6-atom Ni cluster on bare Ta-terminated θ-TaN(0001), energetically best mounded or standing shape / PBEsol / shortest Ni-Ni internuclear distance in the cluster: 2.26 angstrom / minimum distance to surface Ta atoms: 2.41 angstrom / Bader net charge on the supported cluster (positive = electron-deficient): -2.47 e / Hirshfeld net spin population N↑ − N↓ of the cluster: 0.1 μB / adhesion energy from a single-point free-cluster reference at the supported geometry (positive if bound): 18.25 eV
Ni4 adsorbed on single-layer 1T-HfS$_{2}$, energetically best mounded or standing shape / r²SCAN+rVV10 / shortest Ni-Ni internuclear distance in the cluster: 2.30 angstrom / minimum distance to surface S atoms: 2.09 angstrom / Bader net charge on the supported cluster (positive = electron-deficient): 0.63 e / Hirshfeld net spin population N↑ − N↓ of the cluster: 2.1 μB / adhesion energy from a single-point free-cluster reference at the supported geometry (positive if bound): 6.32 eV
a 5-atom Ni cluster on Si(111), with one CH3 on each top Si atom, lowest heaped or upright form / r²SCAN+rVV10 (remark: may include a change of the surface itself; an atom lies within the surface) / shortest Ni-Ni internuclear distance in the cluster: 2.28 angstrom / minimum distance to surface H atoms: 1.67 angstrom / Hirshfeld net spin population N↑ − N↓ of the cluster: 0.0 μB / adhesion energy from a single-point free-cluster reference at the supported geometry (positive if bound): 11.40 eV
cluster of 3 Ni atoms on the clean Ti termination of TiN(111), most stable isomer lying flat on the surface / PBEsol (remark: the program warned about an electronic state; the slab's magnetism may be an artefact) / shortest Ni-Ni internuclear distance in the cluster: 2.50 angstrom / minimum distance to surface Ti atoms: 2.37 angstrom / Bader net charge on the supported cluster (positive = electron-deficient): -2.10 e / Hirshfeld net spin population N↑ − N↓ of the cluster: 0.3 μB / adhesion energy from a single-point free-cluster reference at the supported geometry (positive if bound): 11.04 eV
Ni_2 supported on single-layer h-BN, energetically best mounded or standing shape / r²SCAN+rVV10 / shortest Ni-Ni internuclear distance in the cluster: 2.09 angstrom / minimum distance to surface N atoms: 2.24 angstrom / Bader net charge on the supported cluster (positive = electron-deficient): 0.06 e / Hirshfeld net spin population N↑ − N↓ of the cluster: 2.0 μB / adhesion energy from a single-point free-cluster reference at the supported geometry (positive if bound): 1.19 eV